Ag12Ti5SnS18 (C2221)
functional: r²SCAN+rVV10
magnetization M: 0.00 μB per atom

TaMo2C3 (P63/mmc)
functional: DFT-PBEsol
ρ: 10.78 g/cc
ΔE vs. competing phases: 126 meV per atom
DOS(E_F): 0.26 per eV per atom

Y4N2Te3 (Pnnm)
functional: DFT-r2SCAN
B_0: 65 GPa

PtIn32Sb31 (Cm)
functional: r²SCAN+rVV10
formation energy: -0.18 eV/atom

WRe4C3 (P-6m2)
functional: DFT-PBEsol
shear modulus μ: 286 GPa
elastic modulus (E): 701 GPa

LaO(NO3) (P-62c)
functional: DFT-r2SCAN
formation energy: -1.80 eV/atom

B6AsN4 (P3)
functional: DFT-HSE06
computed band-gap energy: 0.00 eV

CoNiGa2(110) (Fm-3m), slab: large
functional: DFT-r2SCAN
hydrogen adsorption energy calculated with the r²SCAN functional: -0.20 eV
chlorine adsorption energy calculated with the r²SCAN functional: -0.81 eV
difference in adsorption energies (H minus Cl) at the r²SCAN level: 0.60 eV

ZrSe2 (P-3m1)
functional: DFT-HSE06
magnetization M: 0.00 μB per atom

CsScO2 (R-3m), (0001) surface
functional: r²SCAN+rVV10
remark: may be polar
surface energy: 2.22 J/m^2

MgPd3Te4 (P-3m1)
functional: DFT-PBEsol
B_0: 88 GPa

K8Zn4Ge4O15(O2) (P21)
functional: DFT-HSE06
computed lowest direct bandgap: 4.56 eV
bandgap calculated with spin–orbit coupling (SOC): 4.55 eV

Pr8CoV3O16(AsO4)4 (I-4)
functional: DFT-HSE06
remark: 4f levels left out
computed band-gap energy: 2.85 eV

Nb6AlBi (P4/nmm)
functional: DFT-r2SCAN
magnetization M: 0.00 μB per atom

Ga2TiIr3O12 (Cmmm)
functional: DFT-r2SCAN
magnetization M: 0.00 μB per atom

LaCdSb2(111) (P4/nmm)
functional: r²SCAN+rVV10
surface energy: 0.54 J/m^2